Task: estimate the LAK on r2SCAN geometries result for an O atom (bonded to 3 Ga; 3.94 Å from the defect) at interstitial H (charge -1; as a hydroxyl; nearest metals In at 2.6 Å, In at 2.7 Å, Ga at 2.8 Å, In at 2.8 Å and In at 3.0 Å) in amorphous InGaZnO4 cooled from the melt at 270 K/ps (remark: such values missed their lab check; a learned potential made the glass; metals trap two of the electrons, and in HSE06 such forms are almost never as stable as charge +1; includes a lasting rearrangement of the glass).
Answer: nuclear quadrupole coupling constant C_Q of ¹⁷O 5.16 MHz